{"formula": "(111) surface of iridium with 25% of its fcc hollows occupied by oxygen in a 2×2 superstructure", "case": "surface Ir atom (bonded to 9 Ir, and to N of the adsorbate; 1.1 Å below the adsorbate-free surface's top heavy atom) beside reacted SiH(NMe2)3 (rearranged), coverage 0.98 × 10¹⁴ cm⁻²", "xc": "PBEsol ΔSCF on r²SCAN+rVV10 geometries", "remark": "its lab check passed, but had no case like this; other products may be lower", "binding energy of the Ir 4f7/2 photoemission line (zero at the Fermi level, calibrated using one measured line) [eV]": 60.65, "binding energy offset of the iridium 4f7/2 photoemission peak from the substrate's own peak [eV]": -0.16}